Calculated properties

DFT-r2SCAN run on Sc6C2Se3S (C2/m) finished: resistivity × MFP, worst axis = 41.3 ×10⁻¹⁶ Ω m²
DFT-r2SCAN run on Mg4IrAg2 (R-3m) finished: resistivity × MFP, worst axis = 16.3 ×10⁻¹⁶ Ω m²
DFT-r2SCAN run on Ir6Mg5Si (Immm) finished: resistivity × MFP, worst axis = 11.5 ×10⁻¹⁶ Ω m²
DFT-r2SCAN run on Rh2Sr3Zn4 (C2/m) finished: resistivity × MFP, worst axis = 29.9 ×10⁻¹⁶ Ω m²
DFT-r2SCAN run on Ca2Pd6Te (C2/m) finished: resistivity × MFP, worst axis = 23.7 ×10⁻¹⁶ Ω m²
DFT-r2SCAN run on Au5Sc6Sn (Immm) finished: resistivity × MFP, worst axis = 20.0 ×10⁻¹⁶ Ω m²
DFT-r2SCAN run on MnPd6Zn (P4/mmm) finished: resistivity × MFP, worst axis = 15.0 ×10⁻¹⁶ Ω m²
DFT-r2SCAN run on Nb3Ru3Ta2 (R3m) finished: resistivity × MFP, worst axis = 23.3 ×10⁻¹⁶ Ω m²
DFT-r2SCAN run on AgCSc3 (R-3c) finished: resistivity × MFP, worst axis = 29.2 ×10⁻¹⁶ Ω m², current spin polarization = 22 %
DFT-r2SCAN run on CrFeMo (R-3m) finished: resistivity × MFP, worst axis = 16.9 ×10⁻¹⁶ Ω m², current spin polarization = 17 %
DFT-r2SCAN run on Al24La4Pt9 (P-1) finished: resistivity × MFP, worst axis = 77.1 ×10⁻¹⁶ Ω m²
DFT-r2SCAN run on 6H-perovskite Ba3Ir2O9Sm finished: resistivity × MFP, worst axis = 137 ×10⁻¹⁶ Ω m², current spin polarization = -72 %
r2SCAN+rVV10 run on FeInO (P4/mmm) finished: resistivity × MFP, worst axis = 77.7 ×10⁻¹⁶ Ω m²
DFT-r2SCAN run on CoRuSe4 (P21/c) finished: resistivity × MFP, worst axis = 109 ×10⁻¹⁶ Ω m², current spin polarization = 96 %
DFT-r2SCAN run on Au2LaY3 (Pmc21) finished: resistivity × MFP, worst axis = 44.9 ×10⁻¹⁶ Ω m²
DFT-r2SCAN run on Ca2GaRh (P21/m) finished: resistivity × MFP, worst axis = 45.3 ×10⁻¹⁶ Ω m²
DFT-r2SCAN run on LaCoZn2Ga (P4/mmm) finished: resistivity × MFP, worst axis = 28.9 ×10⁻¹⁶ Ω m², current spin polarization = -6 %
DFT-r2SCAN run on Ir3Sn4 (R-3m) finished: resistivity × MFP, worst axis = 51.9 ×10⁻¹⁶ Ω m²
DFT-r2SCAN run on Ag3La2 (Fdd2) finished: resistivity × MFP, worst axis = 27.2 ×10⁻¹⁶ Ω m²
DFT-r2SCAN run on Ga4Ru3Y2 (Fmmm) finished: resistivity × MFP, worst axis = 22.9 ×10⁻¹⁶ Ω m²
DFT-r2SCAN run on Mg2IrSi2 (C2/m) finished: resistivity × MFP, worst axis = 30.8 ×10⁻¹⁶ Ω m²
r2SCAN+rVV10 run on La4Cu3Sb8 (P-4m2) finished: resistivity × MFP, worst axis = 229 ×10⁻¹⁶ Ω m²
DFT-r2SCAN run on Li3PaPu2Se6 (C2/m) finished: resistivity × MFP, worst axis = 295 ×10⁻¹⁶ Ω m², current spin polarization = 100 %
DFT-r2SCAN run on Mg2MnRh3 (Cmmm) finished: resistivity × MFP, worst axis = 23.5 ×10⁻¹⁶ Ω m²